We ran r²SCAN+rVV10 on one Mg atom on free-standing graphene with a single C vacancy (at the transition state for passing through) and found that its distance from the sheet's mid-plane is 0.00 Å, its Bader charge of Mg is 1.62 e, its Hirshfeld moment of Mg is 0.12 μB, its net spin moment is 2 μB, its shortest Mg-C distance is 1.84 Å and its deformation energy of the sheet is 2.99 eV.

When 1T-ZrS2 monolayer, free-standing, with adjacent upper-face and lower-face S vacancies at minimum separation and one Ti atom (where it lands) is calculated with r²SCAN+rVV10 (remark: this method missed its lab check), the distance from the sheet's mid-plane is 2.09 Å.